Formula, Symmetry, Case, Method, Result
orthorhombic B3 Cl1 Eu5 O9, C222₁, -, r²SCAN, minimum B–O interatomic distance 1.37 Å; minimum Eu–O interatomic distance 2.40 Å; minimum Eu–Cl interatomic distance 2.86 Å
rhombohedral As1 Ba2 P1 Pt6, R3̄m, -, r²SCAN, DOS at E_F 0.43 per eV per atom
tetragonal Ca1 Mn1 Sb2, P4/nmm, Sb-121 Moessbauer spectrometry, r²SCAN+rVV10, ⟨δ⟩ relative to InSb 0.00 mm/s
monoclinic Li1 Pa1 S3, C2/m, -, r²SCAN+rVV10 shifted to the HSE06 gap, long-wavelength limit of the optical refractive index n_∞ 2.44; ε_∞ 5.97; refractive index n (λ = 589 nm) 2.65; long-wavelength birefringence 0.153; refractive-index anisotropy at 589 nm 0.198; Abbe number 7.9
tetragonal Ca1 Pd9 Zr2, P4/mmm, -, r²SCAN, bulk elastic modulus 151 GPa
TaNiIr2, P4/mmm, -, r²SCAN, reflectivity at 450 nm 64 %; reflectivity at 550 nm 59 %; reflectivity at 633 nm 59 %; reflectivity at 650 nm 58 %
cubic La1 Mg4 Sr1, F4̄3m, -, r²SCAN, L* 85; colour parameter a* 3; color parameter b* 18; CIELAB chroma C* 18
trigonal Ag5 Bi2 O6, P3̄1m, -, r²SCAN, net μ_spin (SOC) 0.64 μB per formula unit